Calculated properties

According to GGA-PBEsol, Cs3OI (space group Pm-3m) has an electron band mass of 0.30 m_e.